step H2O2* + O* → OOH* + OH* on Mo(110) with a preadsorbed O coverage of 10.7 nm⁻², supercell area of 1.12 nm² by harmonic transition-state theory on r2SCAN+rVV10//rev-vdW-DF2 (remark: the same calculation in rev-vdW-DF2 missed its lab check on clean surfaces' barriers; an adsorbed state may be short-lived; the layer has a lower arrangement that the search missed; the layer rearranges into a higher form than its reference, and a lower one may exist; only an estimate, as no saddle converged) -> log10 of the forward rate constant in s⁻¹ (200 °C, per site at unit coverages) 8.3, log10 of the forward rate constant in s⁻¹ (300 °C, per site at unit coverages) 9.0, log10 of the forward rate constant in s⁻¹ (400 °C, per site at unit coverages) 9.6
reaction Ir(C2H4)2(acac)* + H* → Ir(C2H4)2* + Hacac* on Ir(211), Hacac: acetylacetone (enol), acac: acetylacetonate by harmonic transition-state theory on r2SCAN+rVV10//rev-vdW-DF2 (remark: the same calculation in rev-vdW-DF2 missed its lab check on barriers; DFT didn't follow the whole path) -> log10 of the forward rate constant in s⁻¹ (200 °C, per site at unit coverages) 3.5, log10 of the forward rate constant in s⁻¹ (300 °C, per site at unit coverages) 5.2, log10 of the forward rate constant in s⁻¹ (400 °C, per site at unit coverages) 6.4, log10 of the backward rate constant in s⁻¹ (300 °C, per site at unit coverages) -9.3
reaction Sc(Me-amd)Cp2* + H* → Sc(Me-amd)(Cp)* + CpH* on Sc/Si-terminated ScSi(010) (axes c < a < b), Me-amd: N,N'-dimethylacetamidinate by harmonic transition-state theory on RPBE//rev-vdW-DF2 (remark: an adsorbate's ring lies on the surface, and has nearly left its metal; the path may rise further; only an estimate, as no saddle converged) -> log10 of the forward rate constant in s⁻¹ (200 °C, per site at unit coverages) -10.6, log10 of the forward rate constant in s⁻¹ (300 °C, per site at unit coverages) -6.4, log10 of the forward rate constant in s⁻¹ (400 °C, per site at unit coverages) -3.5
AlF2I* → AlFI* + F* on the Al-terminated Ni2Al3(10-11) surface by harmonic transition-state theory on RPBE//rev-vdW-DF2 -> log10 of the forward rate constant in s⁻¹ (200 °C) 7.4, log10 of the forward rate constant in s⁻¹ (300 °C) 8.5, log10 of the forward rate constant in s⁻¹ (400 °C) 9.2, log10 of the backward rate constant in s⁻¹ (300 °C, per site at unit coverages) 9.7, log10 of the reaction probability per collision from the gas (300 °C) 0.0
the reaction Al(C2H5)3* → Al(C2H5)2* + C2H5* on Al-terminated γ-TiAl(110) precovered with 2.9 CH3CH(CH3)O per nm², 1.37 nm² cell by harmonic transition-state theory on rev-vdW-DF2 (remark: this method missed its lab check on clean surfaces' barriers; it may split as it lands; the saddle has no imaginary mode on a rigid slab; may be too fast, as any rise to the separated fragments isn't counted) -> log10 of the forward rate constant in s⁻¹ (200 °C) 9.9, log10 of the forward rate constant in s⁻¹ (300 °C) 10.2, log10 of the forward rate constant in s⁻¹ (400 °C) 10.3
reaction TiF4* + H* -> TiF3* + HF* on aluminum-terminated Al3Ti(110) precovered with 17.1 H/nm², supercell area of 1.4 nm² by harmonic transition-state theory on RPBE//rev-vdW-DF2 (remark: the layer rearranges into a higher form than its reference, and a lower one may exist; the search may have missed a lower arrangement of the layer; the barrier may be too low, as DFT didn't follow the whole path; a lower path may have been missed; a lower minimum lies just before the saddle; only an estimate, as no saddle converged; may be too fast, as any rise to the separated fragments isn't counted) -> log10 of the forward rate constant in s⁻¹ (200 °C, per site at unit coverages) -11.4, log10 of the forward rate constant in s⁻¹ (300 °C, per site at unit coverages) -7.2, log10 of the forward rate constant in s⁻¹ (400 °C, per site at unit coverages) -4.2
*CHCF2 → *CCF2 + *H over Rh(100) by harmonic transition-state theory on RPBE//rev-vdW-DF2 -> log10 of the forward rate constant in s⁻¹ (200 °C) 10.8, log10 of the forward rate constant in s⁻¹ (300 °C) 11.3, log10 of the forward rate constant in s⁻¹ (400 °C) 11.6, log10 of the backward rate constant in s⁻¹ (300 °C, per site at unit coverages) 6.0
Cl elimination from cyclo[CH(SiCl)CHCHCHCH]* to cyclo[CH(Si)CHCHCHCH]* + Cl* on HfSi(210) with Si termination (axes b < c < a) by harmonic transition-state theory on r2SCAN+rVV10//rev-vdW-DF2 (remark: the same calculation in rev-vdW-DF2 missed its lab check on barriers) -> log10 of the forward rate constant in s⁻¹ (200 °C) 10.2, log10 of the forward rate constant in s⁻¹ (300 °C) 10.6, log10 of the forward rate constant in s⁻¹ (400 °C) 10.9, log10 of the backward rate constant in s⁻¹ (300 °C, per site at unit coverages) 11.7
elementary step SiI2OCH3* → CH3O* + SiI2* over silicon-terminated ZrSi2(021) indexed with c < a < b by harmonic transition-state theory on optB88-vdW//rev-vdW-DF2 (remark: the same calculation in rev-vdW-DF2 missed its lab check on barriers; a lower path, on which other bonds change too, may exist) -> log10 of the forward rate constant in s⁻¹ (200 °C) 2.9, log10 of the forward rate constant in s⁻¹ (300 °C) 4.7, log10 of the forward rate constant in s⁻¹ (400 °C) 5.9, log10 of the backward rate constant in s⁻¹ (300 °C, per site at unit coverages) 1.8
reaction SiCH3* + H* → CH4* + Si* on Si/Ti-terminated Ti5Si3(0001) by harmonic transition-state theory on rev-vdW-DF2 (remark: this method missed its lab check on barriers; the program warned about an electronic state; a stray imaginary mode, so a lower structure may lie near; a lower path, on which other bonds change too, may exist; a much lower path may exist) -> log10 of the forward rate constant in s⁻¹ (200 °C, per site at unit coverages) -26.6, log10 of the forward rate constant in s⁻¹ (300 °C, per site at unit coverages) -19.4, log10 of the forward rate constant in s⁻¹ (400 °C, per site at unit coverages) -14.3, log10 of the backward rate constant in s⁻¹ (300 °C, per site at unit coverages) -9.0
CH3CH2C* → CH3CHC* + H* on the Si-terminated Mo5Si3(110) surface by harmonic transition-state theory on rev-vdW-DF2 (remark: this method missed its lab check on barriers) -> log10 of the forward rate constant in s⁻¹ (200 °C) 8.3, log10 of the forward rate constant in s⁻¹ (300 °C) 9.1, log10 of the forward rate constant in s⁻¹ (400 °C) 9.6, log10 of the backward rate constant in s⁻¹ (300 °C, per site at unit coverages) 8.1
the reaction SiHCl3* → SiHCl2* + Cl* on Ni-terminated δ-Ni2Si(100) (axes b < a < c) precovered with 5.7 CO per nm², 1.05 nm² cell by harmonic transition-state theory on RPBE//rev-vdW-DF2 (remark: the layer rearranges into a higher form than its reference, and a lower one may exist; it may split as it lands; the saddle has no imaginary mode on a rigid slab; the barrier may be too low, as DFT didn't follow the whole path; the reactant is unbound in this method, so this means little) -> log10 of the forward rate constant in s⁻¹ (200 °C) 5.2, log10 of the forward rate constant in s⁻¹ (300 °C) 6.4, log10 of the forward rate constant in s⁻¹ (400 °C) 7.3